We ran r2SCAN+rVV10 on tBuCOOH adsorbed on α-cristobalite SiO2(101) with 2.4 OSiMe3 and 2.4 OH per nm² (undissociated, 0.61 molecules/nm²) (remark: not checked against measurements; one of several forms of this termination; at best metastable, as a reacted form is lower in r2SCAN+rVV10) and found that its binding energy to the surface (negative if bound) is -0.73 eV.